Pu3ICl7 [P3m1] by r²SCAN+rVV10 => absolute local spin moment on Pu including SOC 4.80 Bohr magnetons, net spin magnetic moment including spin–orbit interaction 15.57 μB per formula unit
MnPdPtAl [F-43m] by DFT (r2SCAN) => occupation n_3p per Al atom 2.4, DOS-weighted average of E − EF over occupied Al 3p states -4.18 eV
NaPd6Si4 [P-6m2] by DFT (r2SCAN) => dNN(Pd–Si) 2.42 angstrom, dNN(Na–Si) 3.00 angstrom
YAgS2 [I4_1md] by r²SCAN shifted to the HSE06 gap => refractive index at 589 nm (E ⊥ c) 2.76, index of refraction for c-polarized light (589 nm) 2.64
C8H5KO4 [Pca2_1] by r²SCAN+rVV10 => mh* along c 8.4 m₀, hole effective mass along the a axis 16 m₀
Rb2LiPCl6 [Fm-3m] by r²SCAN+rVV10 => energy above the ground-state hull 48 meV/atom, energy of cohesion 3.11 eV/atom, volumetric mass density 2.89 g/cm^3
Ba2SrOsO6 [I4/m] by DFT (r2SCAN) => V/N 16 Å³ per atom
YScSi4CN6 [P6_3mc] by DFT (r2SCAN) => electric field gradient Vzz at C 0.041 ×10²¹ V/m², EFG asymmetry (C) 0.00
Pr5NiPb3 [P6_3/mcm] by DFT (r2SCAN) => V/N 31 Å³ per atom
Ca2Zn5Ge3 [Ibam] by DFT (r2SCAN) => V/N 19 Å³ per atom
Ni3GeS4 [C2] by DFT (r2SCAN) => pressure derivative of the band gap -36.1 meV/GPa, calculated hydrostatic deformation potential of the gap (dE_g/dlnV) 2.98 eV, calculated direct-gap volume deformation potential aV 1.73 eV, volume scaling exponent of the magnetic moment 1.07, bulk modulus 82.6 GPa
Sn3Te2Se [C2/c] by r²SCAN+rVV10 => electric field gradient Vzz at Se 2.99 ×10²¹ V/m², EFG asymmetry (Se) 0.44
Cu3GaTe4 [Pmn21] by r²SCAN+rVV10 => ωp 3.18 eV, root mean square (RMS) electron velocity on the Fermi surface 4.32 ×10⁵ m/s, interconnect figure of merit ρλ 22.0 ×10⁻¹⁶ Ω m², minimum unscreened plasma frequency 2.89 eV, maximum plasma energy ħω_p 3.35 eV, resistivity scaling figure of merit ρλ for the best axis 19.7 ×10⁻¹⁶ Ω m²
Fr2AuI7 [I4/mmm] by r²SCAN+rVV10 => energy above the ground-state hull 18 meV/atom, volumetric mass density 5.51 g/cm^3, SOC-corrected formation energy -0.749 eV/atom
BaGeSiS4 [P2_1/m] by r²SCAN+rVV10 => pressure derivative of the band gap 25.7 meV/GPa, calculated hydrostatic deformation potential of the gap (dE_g/dlnV) -0.72 eV, calculated direct-gap volume deformation potential aV -1.03 eV, bulk modulus 28.0 GPa
LaCe3Y2N6 [C2/m] by DFT (r2SCAN) => Bader volume averaged over La sites 19.3 Å³, Bader volume averaged over Ce sites 17.8 Å³, Bader volume averaged over Y sites 13.7 Å³, Bader volume averaged over N sites 15.6 Å³